Computed values

reaction CH3CH2OH* → CH3CH2O* + H* on Ru(0001) precovered with 0.6 p-cymene per nm², 1.59 nm² cell, cymene: p-cymene | harmonic transition-state theory on r2SCAN+rVV10//rev-vdW-DF2 (remark: the same calculation in rev-vdW-DF2 missed its lab check on clean surfaces' barriers) | log10 of the forward rate constant in s⁻¹ (200 °C) 9.3 | log10 of the forward rate constant in s⁻¹ (300 °C) 10.0 | log10 of the forward rate constant in s⁻¹ (400 °C) 10.4 | log10 of the backward rate constant in s⁻¹ (300 °C, per site at unit coverages) 2.5